formula; symmetry; system; functional; theoretical band gap [eV]
Ti3N2O3; #36; -; GGA-PBE; 1.81
InGaAlSb3; #156; +1% (0001) biaxial strain; GGA-PBE; 0.00
PtSSe; -; sheet; LDA; 1.47
OsRuAl4; #12; strained +2.4% in shear between [010] and [100]; GGA-PBEsol; 0.00